formula & case & functional & d(Cu–As) for the 4 closest As atoms [angstrom] & Cu–As bond-stretching force constant (4 nearest As neighbours) [eV/Å²] \\
\hline
gallium arsenide & copper replacing gallium, defect charge of -2 & r2SCAN & 2.35 & 4.5 \\